DFT results

We ran WC+SOC on ScPtPd2 in P4/mmm (at 5 GPa) and found that its D(E) averaged from about 0.2 eV below to about 0.2 eV above EF is 0.734 states/eV per atom and its average Fermi velocity is 3.555 10⁵ m/s.
We ran hybrid DFT (HSE06) on Sc2PdAu3 in P4mm and found that its D(E) averaged from about 0.2 eV below to about 0.2 eV above EF is 0.387 states/eV per atom.